Simulation summary

* yttrium-doped wurtzite Al0.75Sc0.25N (16.7% of cation sites), (0001) epitaxial film, +1% biaxial strain, alloy modeled by one Al28Sc12Y8N48 SQS: DFT (LDA) (remark: not checked against measurements) c-axis longitudinal speed of sound under open-circuit conditions 7.81 km/s
* magnesium-doped wurtzite BeO (4.17% of cation sites), relaxed lattice parameters and positions (zero stress), one Be46Mg2O48 SQS, no configurational averaging: hybrid DFT (HSE06) (remark: not checked against measurements) c-axis longitudinal speed of sound under open-circuit conditions 12.33 km/s
* gallium-doped wurtzite Al0.75Sc0.25N (16.7% of cation sites), (0001) epitaxial film, -3% biaxial strain, alloy modeled by one Al28Sc12Ga8N48 SQS: DFT-PBEsol (remark: not checked against measurements) c-axis longitudinal speed of sound under open-circuit conditions 9.16 km/s
* wurtzite ZnO co-doped with Li (4.17% of cation sites) and B (4.17% of cation sites), relaxed lattice parameters and positions (zero stress), one Zn44Li2B2O48 SQS, no configurational averaging: DFT (LDA) (remark: not checked against measurements) c-axis longitudinal speed of sound under open-circuit conditions 6.60 km/s
* erbium-doped wurtzite AlN (25% of cation sites), relaxed lattice parameters and positions (zero stress), one Al36Er12N48 SQS, no configurational averaging: DFT-PBEsol c-axis longitudinal speed of sound under open-circuit conditions 7.25 km/s
* magnesium-doped wurtzite BeO (50% of cation sites), relaxed lattice parameters and positions (zero stress), one Be24Mg24O48 SQS, no configurational averaging: DFT-PBEsol (remark: not checked against measurements) c-axis longitudinal speed of sound under open-circuit conditions 8.90 km/s
* indium-doped wurtzite AlN (8.33% of cation sites), (0001) epitaxial film, +1% biaxial strain, alloy modeled by one Al44In4N48 SQS: DFT-PBEsol (remark: not checked against measurements) c-axis longitudinal speed of sound under open-circuit conditions 9.78 km/s
* gallium-doped wurtzite Al0.67Sc0.33N (8.33% of cation sites), (0001) epitaxial film, +1% biaxial strain, alloy modeled by one Al28Sc16Ga4N48 SQS: DFT-PBEsol (remark: not checked against measurements) c-axis longitudinal speed of sound under open-circuit conditions 8.04 km/s
* boron-doped wurtzite GaN (16.7% of cation sites), (0001) epitaxial film, -1% biaxial strain, alloy modeled by one Ga40B8N48 SQS: DFT (r2SCAN) (remark: not checked against measurements) c-axis longitudinal speed of sound under open-circuit conditions 8.36 km/s
* wurtzite Al0.75Sc0.25N co-doped with Ca (8.33% of cation sites) and Ti (8.33% of cation sites), relaxed lattice parameters and positions (zero stress), one Al28Sc12Ti4Ca4N48 SQS, no configurational averaging: DFT-PBEsol c-axis longitudinal speed of sound under open-circuit conditions 8.19 km/s
* wurtzite GaN co-doped with Zn (8.33% of cation sites) and Ge (8.33% of cation sites), relaxed lattice parameters and positions (zero stress), one Ga40Zn4Ge4N48 SQS, no configurational averaging: DFT (LDA) (remark: not checked against measurements) c-axis longitudinal speed of sound under open-circuit conditions 7.99 km/s
* Zr-doped wurtzite AlN with Zr on 6.25% of cation sites and charge-compensating vacancies on 2.08% of cation sites, (0001) epitaxial film, +2% biaxial strain, alloy modeled by one Al44Zr3N48 SQS: DFT (LDA) (remark: not checked against measurements) c-axis longitudinal speed of sound under open-circuit conditions 9.50 km/s
* wurtzite Al0.75Sc0.25N co-doped with Ca (8.33% of cation sites) and Hf (8.33% of cation sites), relaxed lattice parameters and positions (zero stress), one Al28Sc12Hf4Ca4N48 SQS, no configurational averaging: DFT-PBEsol c-axis longitudinal speed of sound under open-circuit conditions 7.43 km/s
* wurtzite ZnO co-doped with Li (4.17% of cation sites) and Sc (4.17% of cation sites), relaxed lattice parameters and positions (zero stress), one Zn44Li2Sc2O48 SQS, no configurational averaging: DFT-PBEsol (remark: not checked against measurements) c-axis longitudinal speed of sound under open-circuit conditions 6.23 km/s
* wurtzite AlN with C on 4.17% of the anion sites and O on 4.17% of the anion sites, stress-free, Al48C2N44O2 cell: r²SCAN+rVV10 c-axis longitudinal speed of sound under open-circuit conditions 11.00 km/s
* indium-doped wurtzite GaN (16.7% of cation sites), (0001) epitaxial film, -1% biaxial strain, alloy modeled by one Ga40In8N48 SQS: DFT-PBEsol (remark: not checked against measurements) c-axis longitudinal speed of sound under open-circuit conditions 7.58 km/s
* gadolinium-doped wurtzite AlN (8.33% of cation sites), (0001) epitaxial film, -3% biaxial strain, alloy modeled by one Al44Gd4N48 SQS: DFT (LDA) (remark: not checked against measurements) c-axis longitudinal speed of sound under open-circuit conditions 9.91 km/s
* wurtzite Al0.75Sc0.25N with Ca on 4.17% of the cation sites and O on 4.17% of the anion sites, stress-free, one quasi-random Al34Sc12Ca2N46O2 cell: r²SCAN+rVV10 c-axis longitudinal speed of sound under open-circuit conditions 9.15 km/s
* lutetium-doped wurtzite GaN (16.7% of cation sites), (0001) epitaxial film, -3% biaxial strain, alloy modeled by one Ga40Lu8N48 SQS: r²SCAN+rVV10 (remark: not checked against measurements) c-axis longitudinal speed of sound under open-circuit conditions 7.09 km/s
* wurtzite Zn0.67Mg0.33O with Na on 4.17% of the cation sites and compensating vacancies on 2.08% of the O sites, stress-free, one quasi-random Zn30Mg16Na2O47 cell: DFT (LDA) (remark: not checked against measurements) c-axis longitudinal speed of sound under open-circuit conditions 6.63 km/s
* wurtzite Al0.67Sc0.33N with Ca on 4.17% of the cation sites and Ti on 4.17% of the cation sites, stress-free, one quasi-random Al28Sc16Ti2Ca2N48 cell: DFT (LDA) c-axis longitudinal speed of sound under open-circuit conditions 8.20 km/s
* wurtzite AlN with Zn on 25% of the cation sites and Zr on 25% of the cation sites, stress-free, one quasi-random Al24Zn12Zr12N48 cell: r²SCAN+rVV10 c-axis longitudinal speed of sound under open-circuit conditions 7.40 km/s
* gallium-doped wurtzite Al0.67Sc0.33N (33.3% of cation sites), relaxed lattice parameters and positions (zero stress), one Sc16Al16Ga16N48 SQS, no configurational averaging: DFT-PBEsol c-axis longitudinal speed of sound under open-circuit conditions 7.57 km/s
* wurtzite AlN with Be on 4.17% of the cation sites and Ge on 4.17% of the cation sites, stress-free, one quasi-random Al44Be2Ge2N48 cell: DFT (LDA) c-axis longitudinal speed of sound under open-circuit conditions 10.78 km/s